Calculated properties

With r²SCAN, we obtain for the (103) Magnéli phase O₁₃V₇ surface (outermost layer half a layer of O, subsurface half a layer of O and O) a surface energy of 0.8 J/m2.

Calculations on the (110) GaGd₃O₆ surface (space group Cmc2₁, #36) (outermost layer O, subsurface Gd, O and Ga) with r²SCAN yield a surface energy of 1.1 J/m2.

Calculations on the (101̄) PSe surface (space group P2₁/c, #14) (outermost layer Se, subsurface P) with r²SCAN+rVV10 yield a surface energy of 0.1 J/m2.

Calculations on the (010) AlMnO₆Te surface (space group C2/c, #15) (outermost layer Al, subsurface 2 O and TeO₂) with r²SCAN+U yield a surface energy of 1.0 J/m2.

Calculations on the (010) surface of Mg2NiO3 (space group Immm) (ending in Mg2NiO3 over Mg2NiO3) with r²SCAN+U yield a surface energy of 1.1 J/m2.

Calculations on the (001) CaO₈P₂Si surface (space group C2/m, #12) (outermost layer half a layer of Ca, subsurface O) with r²SCAN yield a surface energy of 0.9 J/m2.

With r²SCAN, we obtain for the (011) ErRh₃Si₂ surface (space group Imma, #74) (outermost layer half a layer of Rh, subsurface Er) a surface energy of 2.1 J/m2.

Calculations on the (110) fluorite-type platinum dialuminide surface (space group Fm3̄m, #225) (outermost layer PtAl₂, subsurface PtAl₂) with r²SCAN yield a surface energy of 1.5 J/m2.

With r²SCAN, we obtain for the (210) BCa₂FN₂ surface (space group Pnma, #62) (outermost layer N, subsurface F) a surface energy of 0.7 J/m2.

With r²SCAN, we obtain for the (100) Hf₃S₈Sn₂ surface (space group C2/m, #12) (outermost layer Sn, subsurface 4 S) a surface energy of 0.1 J/m2.

Calculations on a (100)-oriented surface of barium ethanedioate (BaC₂O₄) (space group P1̄, #2) (outermost layer Ba, subsurface 2 O) with r²SCAN yield a surface energy of 0.4 J/m2.

Calculations on the (11-20) surface of RbSbF6 (space group R-3) (ending in F over F and F) with r²SCAN yield a surface energy of 0.1 J/m2.

With r²SCAN+rVV10, we obtain for a (121)-oriented surface of dicopper chloride trihydroxide (Cu₂(OH)₃Cl) (space group P2₁/m, #11) (outermost layer 3 O, subsurface H₃Cl) a surface energy of 0.5 J/m2.

With r²SCAN, we obtain for the (100) BaIn₂Ir surface (space group Cmcm, #63) (outermost layer BaIn2Ir, subsurface BaIn2Ir) a surface energy of 0.9 J/m2.

Calculations on a (110)-oriented surface of monticellite (calcium magnesium orthosilicate) (outermost layer SiO, subsurface 2 O and O) with r²SCAN yield a surface energy of 1.6 J/m2.

Calculations on a (101̄2)-oriented surface of chromium titanium aluminium carbide (TiCr₂AlC₂) (space group P6₃/mmc, #194) (outermost layer Cr, subsurface half a layer of Al₂C₂, Cr, C and 2 Ti) with r²SCAN yield a surface energy of 2.3 J/m2.

With r²SCAN+rVV10, we obtain for the (101̄2) SeSr₃Te₂ surface (space group P3̄m1, #164) (outermost layer SeSr3Te2, subsurface SeSr3Te2) a surface energy of 0.5 J/m2.

With r²SCAN, we obtain for the (101) GeVZr surface (space group I4/mmm, #139) (outermost layer half a layer of V, subsurface Zr) a surface energy of 2.5 J/m2.

With r²SCAN, we obtain for a (010)-oriented surface of lutetium nickelate (LuNiO₃) (space group P2₁/c, #14) (outermost layer 2 O, subsurface Lu) a surface energy of 1.6 J/m2.

With r²SCAN, we obtain for the (103) CaNi₅Si₂ surface (space group Immm, #71) (outermost layer Si, subsurface 2 Ni) a surface energy of 1.6 J/m2.

Calculations on the (001) CsO₂PS surface (space group P1̄, #2) (outermost layer S, subsurface Cs) with r²SCAN+rVV10 yield a surface energy of 0.2 J/m2.

With r²SCAN, we obtain for the (110) AlCuGeSe₄ surface (space group I4̄, #82) (outermost layer half a layer of AlSe₂, subsurface Se) a surface energy of 0.7 J/m2.

With r²SCAN, we obtain for the (010) AlCaInS₄ surface (space group Cmcm, #63) (outermost layer 2 S, subsurface InAl) a surface energy of 0.4 J/m2.

With r²SCAN, we obtain for a (112̄0)-oriented surface of terbium triformate (Tb(HCO₂)₃) (space group R3m, #160) (outermost layer O, subsurface H, C and O) a surface energy of 0.2 J/m2.